Calculated properties

r2SCAN meta-GGA run on TiMoTe4, 2D slab finished: density of states within about 0.2 eV of the Fermi energy = 0.587 states/eV per atom
DFT-LDA run on TaNbS2Se2, 2D slab, in-plane ε_xx = ε_yy = +0.8% finished: density of states within about 0.2 eV of the Fermi energy = 0.530 states/eV per atom, elastic strain energy = 1.299 meV/atom, avg. in-plane σ_2D (tension > 0) = 0.883 N/m
DFT-LDA run on SbMnO3 (P63/mmc) finished: density of states within about 0.2 eV of the Fermi energy = 0.186 states/eV per atom, spin polarisation in the vicinity of the Fermi level = 37.15 %, largest local magnetic moment (spin contribution) = 3.039 μB
r2SCAN meta-GGA run on Ru2Co2PdNi3 (Pmm2) finished: density of states within about 0.2 eV of the Fermi energy = 0.836 states/eV per atom, spin polarisation in the vicinity of the Fermi level = -31.82 %, largest local magnetic moment (spin contribution) = 2.036 μB
DFT (PBE) run on HfWSiPd (Pmmm), at a pressure of 5 GPa finished: density of states within about 0.2 eV of the Fermi energy = 0.543 states/eV per atom
DFT (PBEsol) run on ScTe (Fm-3m) finished: density of states within about 0.2 eV of the Fermi energy = 0.716 states/eV per atom, average v_F = 5.805 10⁵ m/s, VRH shear modulus G = 31.65 GPa, Young's modulus (Voigt–Reuss–Hill average) = 82.75 GPa, second-order elastic constant C11 = 180.3 GPa, second-order elastic constant C12 = 17.26 GPa
DFT-LDA run on Ag2In2PF (P4mm), at 10 GPa finished: density of states within about 0.2 eV of the Fermi energy = 0.275 states/eV per atom
DFT (PBEsol) run on ordered Ta0.5Nb0.5C (R-3m), +0.75% strain applied along the [0001] axis finished: density of states within about 0.2 eV of the Fermi energy = 0.336 states/eV per atom, average v_F = 7.513 10⁵ m/s, elastic strain energy = 0.855 meV/atom, axial stress under uniaxial loading (tensile positive) = 3.360 GPa
MS2 run on Ba2VNbO6 (P4/mmm), -0.75% strain applied along the [001] axis finished: density of states within about 0.2 eV of the Fermi energy = 0.235 states/eV per atom, spin polarisation in the vicinity of the Fermi level = 83.72 %
DFT (PBE) run on V6RuGe (Pm-3) finished: density of states within about 0.2 eV of the Fermi energy = 0.923 states/eV per atom
DFT-LDA run on GaBSb2 (P-6m2) finished: density of states within about 0.2 eV of the Fermi energy = 0.428 states/eV per atom, average v_F = 8.239 10⁵ m/s
DFT (PBE) run on B2 IrAl (Pm-3m), -3% uniaxial strain along [111] (remark: doubtful) finished: density of states within about 0.2 eV of the Fermi energy = 0.234 states/eV per atom